First-principles data

* Fr₃VCl₆·4H₂O (Immm): r²SCAN+U average partial charge on francium by Bader partitioning 0.89 e, average partial charge on vanadium by Bader partitioning 1.99 e, average partial charge on oxygen by Bader partitioning -1.26 e, average partial charge on hydrogen by Bader partitioning 0.63 e, average partial charge on chlorine by Bader partitioning -0.78 e
* Cs₃Sm₃PuS₈ (R-3m): HSE06 (remark: 4f levels left out) computed minimum direct band gap 2.09 eV